First-principles data

compound & symmetry & functional & remark & energy of formation [eV/atom] \\
\hline
TiHf$_{4}$N$_{4}$ & I4/m & MS2 & doubtful: it includes the strain energy of another functional's geometry & -1.67 \\
NbRb$_{2}$I$_{6}$ & Fm$\bar{3}$m & DFT (LDA) & doubtful: it includes the strain energy of another functional's geometry & -1.23 \\
PbSnCd$_{3}$Se$_{5}$ & R3m & DFT (PBEsol) & - & -0.48 \\
Mo5Ru & P4/mmm & RPA@r2SCAN & - & 0.10 \\
SnCu & P6/mmm & vdW-DF-cx & doubtful: it includes the strain energy of another functional's geometry & 0.04 \\
Pt$_{4}$FePd$_{3}$ & P4/mmm & OFR2 & doubtful: it includes the strain energy of another functional's geometry & -0.11 \\
VTa8 & I4/mmm & PET-OMAD-S (machine-learned potential) & - & 0.02 \\
LiMgPtBi & F-43m & MACE-MPA-0 (machine-learned potential) & - & -0.48 \\
Sr2BiTaO6 & C2/m & MACE-MPA-0+D3(BJ) (machine-learned potential) & - & -2.78 \\
Pb$_{5}$Se$_{7}$ & C2/m & hybrid DFT (HSE06) & doubtful: it includes the strain energy of another functional's geometry & -0.29 \\
Ga$_{5}$CoLu & P4/mmm & MACE-MPA-0 (machine-learned potential) & - & -0.46 \\
FeTaTi$_{2}$ & I4/mmm & DFT (PBEsol) & - & -0.14 \\
NbNiNO & P4/nmm & DFT (LDA) & - & -1.13 \\
CrCo2Zn3 & Cmmm & PET-OMat-S (machine-learned potential) & - & 0.10 \\
CuPd$_{2}$Hf & P4/mmm & DFT (r2SCAN) & - & -0.59 \\
SrCrO2 & P4/mmm & hybrid DFT (HSE06) & not the ground state; doubtful: it includes the strain energy of another functional's geometry & -2.36 \\